[r²SCAN] cubic zinc peroxide, +1% biaxial strain in the (110) plane, other dimensions held (remark: without LO-TO splitting): maximum zone-center phonon frequency (no LO-TO splitting) = 872 cm-1
[MACE-MPA-0 (machine-learned potential)] SrTa2SO5 [Cm]: cell volume per atom = 16.2 Å³/atom